{"compound": "triclinic C34H42N6NiS4", "space_group": "P-1", "method": "DD-r²SCANH", "theoretical energy gap [eV]": 2.3}
{"compound": "rhombohedral ScRbSSe", "space_group": "R3m", "system": "in the KScSSe lattice", "method": "HSE06", "theoretical energy gap [eV]": 2.5}